First-principles data

r²SCAN+U predicts that NiRhRuO6 (space group P-31c) has a net moment of 0.00 μB per atom.